{"compound": "TiNbRu", "space_group": "Cmcm", "method": "DFT-r2SCAN", "Ti 3d PDOS at E_F (states/eV/Ti atom)": 0.42, "Nb 4d PDOS at E_F (states/eV/Nb atom)": 0.38, "Ru 4d PDOS at E_F (states/eV/Ru atom)": 0.15}
{"compound": "LiEr₂(SO₄)₂F₃", "space_group": "Pbcn, #60", "method": "DFT-r2SCAN", "mean Bader basin volume V_Bader of Li [Å^3]": 3.4, "mean Bader basin volume V_Bader of Er [Å^3]": 12.0, "mean Bader basin volume V_Bader of S [Å^3]": 3.3, "mean Bader basin volume V_Bader of O [Å^3]": 14.5, "mean Bader basin volume V_Bader of F [Å^3]": 12.1}
{"compound": "Pt₂MnGa", "space_group": "P4/mmm, #123", "method": "DFT-r2SCAN", "plasma frequency [eV]": 4.92, "rms electron group velocity at E_F [×10⁵ m/s]": 8.15, "product of resistivity and mean free path [×10⁻¹⁶ Ω m²]": 17.7, "minimum plasma energy ħω_p [eV]": 3.45, "largest principal value of ω_p [eV]": 6.98, "ρλ product along the best axis [×10⁻¹⁶ Ω m²]": 9.32}
{"compound": "Y2MgRu5B2", "space_group": "P4/mbm", "method": "DFT-r2SCAN", "reflectivity (450 nm) [%]": 40, "reflectivity (550 nm) [%]": 48, "reflectivity (633 nm) [%]": 61, "reflectivity (650 nm) [%]": 62}
{"compound": "C₂₈H₃₀N₄NiO₈", "space_group": "P-1, #2", "method": "r²SCAN+rVV10", "mean Bader charge on nitrogen atoms [e]": -1.33, "mean Bader charge on hydrogen atoms [e]": 0.20, "mean Bader charge on nickel atoms [e]": 1.33, "mean Bader charge on carbon atoms [e]": 0.29, "mean Bader charge on oxygen atoms [e]": -1.26}
{"compound": "PaP₂O₇", "space_group": "P2₁2₁2₁, #19", "method": "DFT-r2SCAN", "spontaneous magnetization [T]": 0.068}
{"compound": "Ba₂ZnGeO", "space_group": "P2₁/m, #11", "method": "r²SCAN+rVV10", "mean atomic volume [Å³ per atom]": 26}
{"compound": "Dy₄PdGa₁₂", "space_group": "Im-3m, #229", "method": "DFT-r2SCAN", "elastic tensor component C11 [GPa]": 166, "elastic tensor component C12 [GPa]": 49.5, "elastic tensor component C44 [GPa]": 61.8}
{"compound": "CaMgGa2", "space_group": "Pnma", "method": "DFT-r2SCAN", "absolute value of eQV_zz/h at the magnesium nucleus [MHz]": 5.81, "highest pure quadrupole resonance frequency of magnesium [MHz]": 1.62}
{"compound": "Rb3Dy2ErO6", "space_group": "C2/m", "method": "DFT-r2SCAN", "valence-band separation E_v1 − E_v2 [eV]": 0.00}
{"compound": "SrY₅Mg₆", "space_group": "Immm, #71", "method": "DFT-r2SCAN", "(ρλ)_max (worst transport axis) [×10⁻¹⁶ Ω m²]": 21.5, "transport spin polarization P_t [%]": 3}
{"compound": "CaMnTi₈(PO₄)₁₂", "space_group": "R-3, #148", "method": "r²SCAN+U", "mean Bader basin volume V_Bader of Ca [Å^3]": 13.4, "mean Bader basin volume V_Bader of Mn [Å^3]": 11.8, "mean Bader basin volume V_Bader of Ti [Å^3]": 6.7, "mean Bader basin volume V_Bader of P [Å^3]": 2.8, "mean Bader basin volume V_Bader of O [Å^3]": 15.8}
{"compound": "Sr2CaNi9", "space_group": "R-3m", "method": "DFT-r2SCAN", "plasma frequency [eV]": 2.82, "rms electron group velocity at E_F [×10⁵ m/s]": 2.59, "product of resistivity and mean free path [×10⁻¹⁶ Ω m²]": 18.3, "minimum plasma energy ħω_p [eV]": 2.11, "largest principal value of ω_p [eV]": 3.11, "ρλ product along the best axis [×10⁻¹⁶ Ω m²]": 15.4}
{"compound": "KTlCr₂O₈", "space_group": "P-3, #147", "method": "DFT-r2SCAN", "valence-band separation E_v1 − E_v2 [eV]": 0.00}
{"compound": "BaLa2Ge2S8", "space_group": "Cc", "method": "r²SCAN+rVV10", "hole effective mass m_h* at 9° from [100] [m₀]": 3.0, "hole effective mass along the b axis [m₀]": 4.3, "hole eff. mass (9° from ab-plane normal) [m₀]": 12}
{"compound": "CaAg(SeO₃)₂", "space_group": "C2/c, #15", "method": "DFT-r2SCAN", "B_0 [GPa]": 43}
{"compound": "Sr3Rh7Ga2", "space_group": "R-3m", "method": "DFT-r2SCAN", "mean atomic volume [Å³ per atom]": 18}
{"compound": "TlZnSbF₆", "space_group": "P3, #143", "method": "DFT-HSE06", "calculated E_g [eV]": 5.3}
{"compound": "TiTaAlC", "space_group": "P63mc", "method": "DFT-r2SCAN", "DOS at E_F [per eV per atom]": 0.32}
{"compound": "CsLiCeTe3", "space_group": "P21/m", "method": "r²SCAN+rVV10", "Cs-site V_zz [×10²¹ V/m²]": -3.32, "EFG asymmetry parameter η at the Cs site": 0.55, "absolute value of eQV_zz/h at the cesium nucleus [MHz]": 0.276, "highest pure quadrupole resonance frequency of cesium [MHz]": 0.057, "Li-site V_zz [×10²¹ V/m²]": -0.033, "EFG asymmetry parameter η at the Li site": 0.85}
{"compound": "La₂Pt₃GaSn₄", "space_group": "P-4m2, #115", "method": "DFT-r2SCAN", "mean Bader charge on lanthanum atoms [e]": 1.60, "mean Bader charge on platinum atoms [e]": -1.45, "mean Bader charge on gallium atoms [e]": -0.19, "mean Bader charge on tin atoms [e]": 0.34}
{"compound": "Ba₂U₃S₈", "space_group": "C2/m, #12", "method": "r²SCAN+rVV10", "calculated SOC-corrected band gap [eV]": 0.00}
{"compound": "Tl₂FeF₅", "space_group": "P4/mmm, #123", "method": "r²SCAN+U shifted to the HSE06 gap", "refractive index extrapolated to infinite wavelength": 1.71, "high-frequency relative permittivity": 2.94, "n(589 nm)": 1.75, "long-wavelength birefringence": 0.009, "birefringence at 589 nm": 0.009, "Abbe number (ν_d)": 30}
{"compound": "SrZnBiSb", "space_group": "I4/mmm, #139", "method": "r²SCAN+rVV10", "elastic shear modulus [GPa]": 25.4, "tensile modulus [GPa]": 63.5, "Poisson's ratio σ": 0.25, "density ρ [g/cm3]": 7.06, "K [GPa]": 40.1, "elastic anisotropy index Aᵁ": 0.48}
{"compound": "CaMoNiP₂", "space_group": "I-4m2, #119", "method": "DFT-r2SCAN", "elastic tensor component C11 [GPa]": 195, "elastic tensor component C12 [GPa]": 78.9, "elastic tensor component C13 [GPa]": 53.0, "elastic tensor component C33 [GPa]": 69.7, "elastic tensor component C44 [GPa]": 18.6, "elastic tensor component C66 [GPa]": 88.5}
{"compound": "Ni₂CoSe₄", "space_group": "C2/m, #12", "method": "DFT-r2SCAN", "elastic shear modulus [GPa]": 40.6, "tensile modulus [GPa]": 105, "Poisson's ratio σ": 0.29, "density ρ [g/cm3]": 7.00, "K [GPa]": 83.2, "elastic anisotropy index Aᵁ": 0.20}
{"compound": "SrRhBi", "space_group": "Pnma, #62", "method": "r²SCAN+rVV10", "Sr 4d PDOS at E_F (states/eV/Sr atom)": 0.32, "Rh 4d PDOS at E_F (states/eV/Rh atom)": 0.72, "Bi 6s PDOS at E_F (states/eV/Bi atom)": 0.037, "Bi 6p PDOS at E_F (states/eV/Bi atom)": 0.52}
{"compound": "TlCuPS₃", "space_group": "P2₁/c, #14", "method": "DFT-r2SCAN", "valence-band separation E_v1 − E_v2 [eV]": 0.00}
{"compound": "TlAgTe3", "space_group": "C2/c", "method": "r²SCAN+rVV10", "m_e* along [101] [m₀]": 0.27, "electron effective mass along the b axis [m₀]": 0.54, "electron effective mass along a direction 7° from [10−1] [m₀]": 0.60}
{"compound": "CsK₂Au₃As₂", "space_group": "R-3m, #166", "method": "r²SCAN+rVV10", "mean atomic volume [Å³ per atom]": 28}
{"compound": "BaCu3Ga2", "space_group": "C2/m", "method": "DFT-r2SCAN", "interband part of Im ε(ω) at a photon energy of 0.5 eV": 76, "interband part of Im ε(ω) at a photon energy of 0.75 eV": 53, "interband part of Im ε(ω) at a photon energy of 1 eV": 39, "interband part of Im ε(ω) at a photon energy of 1.25 eV": 22, "interband part of Im ε(ω) at a photon energy of 1.5 eV": 15, "interband part of Im ε(ω) at a photon energy of 2 eV": 12}
{"compound": "KGd(SO₄)₂·H₂O", "space_group": "P2₁/c, #14", "method": "DFT-r2SCAN", "calculated minimum direct energy gap [eV]": 4.70}